{"formula": "Cu2MgSnTe4", "sg": "I-42m", "case": "temperature: 600, carriers: holes, doping: 19", "xc": "phonons at Γ and the response to a field (r2SCAN+rVV10)", "total (electronic + ionic) dielectric constant passed to AMSET": 13.5, "effective PO phonon energy ħω_PO [meV]": 24}